Calculated properties

| crystal | symmetry | system | functional | lattice parameter along the a axis [Å] | length of lattice vector b [Å] | cell length c [Å] | average nearest-neighbor distance at the 4-coordinate dopant site [Å] | relative change in mean atomic volume [%] |
|---|---|---|---|---|---|---|---|---|
| SiGe | Amm2 | B substituting for Si (next to 4 Ge), under -1.2% of biaxial strain in the (100) plane ({110} on the underlying cubic axes), 1 in 16 | PBE | 3.941 | 7.839 | 11.08 | 2.142 | -1.417 |